DFT results

DFT-PBEsol run on ZrW2B4 (Immm), wavelength: 633, thickness: 10 finished: b* color value (+ yellow, − blue) = 5, C* (CIE L*C*h) = 5, flat-surface solar absorptance = 37 %, visible light transmission (VLT) at 10 nm film thickness = 20 %, hyperbolic bandwidth = 0.00 eV, difference in %R between polarizations (λ = 633 nm) = 3 points
DFT-r2SCAN run on BaPb3Sn2 (P-3m1), wavelength: 689, thickness: 10 finished: b* color value (+ yellow, − blue) = -1, C* (CIE L*C*h) = 1, flat-surface solar absorptance = 30 %, visible light transmission (VLT) at 10 nm film thickness = 17 %, hyperbolic bandwidth = 0.00 eV, difference in %R between polarizations (λ = 689 nm) = 21 points
r²SCAN+rVV10 run on thorium dicarbide (P3121), wavelength: 633, thickness: 10 finished: b* color value (+ yellow, − blue) = 25, C* (CIE L*C*h) = 25, flat-surface solar absorptance = 31 %, visible light transmission (VLT) at 10 nm film thickness = 51 %, hyperbolic bandwidth = 0.00 eV, difference in %R between polarizations (λ = 633 nm) = 9 points
DFT-r2SCAN run on MgHg2Cd3Zn2 (Amm2), wavelength: 450, thickness: 10 finished: b* color value (+ yellow, − blue) = -2, C* (CIE L*C*h) = 2, flat-surface solar absorptance = 14 %, visible light transmission (VLT) at 10 nm film thickness = 16 %, hyperbolic bandwidth = 0.00 eV, difference in %R between polarizations (λ = 450 nm) = 2 points
DFT-PBEsol run on CaCu2Al2 (I4/mmm), wavelength: 555, thickness: 10 finished: b* color value (+ yellow, − blue) = 13, C* (CIE L*C*h) = 13, flat-surface solar absorptance = 27 %, visible light transmission (VLT) at 10 nm film thickness = 34 %, hyperbolic bandwidth = 0.00 eV, difference in %R between polarizations (λ = 555 nm) = 5 points
DFT-PBEsol run on CaCu3Zn2 (P6/mmm), wavelength: 800, thickness: 10 finished: b* color value (+ yellow, − blue) = 12, C* (CIE L*C*h) = 13, flat-surface solar absorptance = 23 %, visible light transmission (VLT) at 10 nm film thickness = 49 %, hyperbolic bandwidth = 0.00 eV, difference in %R between polarizations (λ = 800 nm) = 13 points
DFT-PBEsol run on ScSn5 (Cmcm), wavelength: 633, thickness: 10 finished: b* color value (+ yellow, − blue) = 3, C* (CIE L*C*h) = 3, flat-surface solar absorptance = 21 %, visible light transmission (VLT) at 10 nm film thickness = 18 %, hyperbolic bandwidth = 0.00 eV, difference in %R between polarizations (λ = 633 nm) = 1 points
DFT-PBEsol run on MgRh6Ir (Fm-3m), wavelength: 633, thickness: 10 finished: b* color value (+ yellow, − blue) = 5, C* (CIE L*C*h) = 6, flat-surface solar absorptance = 18 %, visible light transmission (VLT) at 10 nm film thickness = 15 %, hyperbolic bandwidth = 0.00 eV, difference in %R between polarizations (λ = 633 nm) = 0 points
DFT-PBEsol run on Li7Zn5Ge3 (P-43m), wavelength: 633, thickness: 10 finished: b* color value (+ yellow, − blue) = -21, C* (CIE L*C*h) = 21, flat-surface solar absorptance = 44 %, visible light transmission (VLT) at 10 nm film thickness = 52 %, hyperbolic bandwidth = 0.00 eV, difference in %R between polarizations (λ = 633 nm) = 0 points
DFT-PBEsol run on rock-salt niobium(IV) carbide, wavelength: 633, thickness: 10 finished: b* color value (+ yellow, − blue) = 7, C* (CIE L*C*h) = 7, flat-surface solar absorptance = 39 %, visible light transmission (VLT) at 10 nm film thickness = 39 %, hyperbolic bandwidth = 0.00 eV, difference in %R between polarizations (λ = 633 nm) = 0 points
DFT-PBEsol run on TlBa2PbO6 (Fm-3m), wavelength: 633, thickness: 200 finished: b* color value (+ yellow, − blue) = -4, C* (CIE L*C*h) = 9, flat-surface solar absorptance = 67 %, visible light transmission (VLT) at 200 nm film thickness = 7 %, hyperbolic bandwidth = 0.00 eV, difference in %R between polarizations (λ = 633 nm) = 0 points
DFT-r2SCAN run on BaIn2P (P4/nmm), wavelength: 633, thickness: 10 finished: b* color value (+ yellow, − blue) = 8, C* (CIE L*C*h) = 8, flat-surface solar absorptance = 52 %, visible light transmission (VLT) at 10 nm film thickness = 41 %, hyperbolic bandwidth = 0.15 eV, difference in %R between polarizations (λ = 633 nm) = 1 points
DFT-PBE run on BaPd2Te2 (I4/mmm), wavelength: 633, thickness: 10 finished: b* color value (+ yellow, − blue) = -3, C* (CIE L*C*h) = 3, flat-surface solar absorptance = 53 %, light transmittance τ_v for a 10-nm-thick layer = 46 %, hyperbolic bandwidth = 0.33 eV
DFT-r2SCAN run on scandium monotelluride (P63/mmc), wavelength: 800, thickness: 10 finished: b* color value (+ yellow, − blue) = 2, C* (CIE L*C*h) = 20, flat-surface solar absorptance = 50 %, light transmittance τ_v for a 10-nm-thick layer = 70 %, hyperbolic bandwidth = 0.00 eV
DFT-PBEsol run on NaCa3Cu2O6 (Cm), wavelength: 633, thickness: 10 finished: b* color value (+ yellow, − blue) = 9, C* (CIE L*C*h) = 9, flat-surface solar absorptance = 70 %, visible light transmission (VLT) at 10 nm film thickness = 81 %, hyperbolic bandwidth = 1.47 eV, difference in %R between polarizations (λ = 633 nm) = 31 points
DFT-PBEsol run on Na3SrNiGe (P4/nmm), wavelength: 633, thickness: 10 finished: b* color value (+ yellow, − blue) = 13, C* (CIE L*C*h) = 13, flat-surface solar absorptance = 27 %, visible light transmission (VLT) at 10 nm film thickness = 65 %, hyperbolic bandwidth = 0.00 eV, difference in %R between polarizations (λ = 633 nm) = 18 points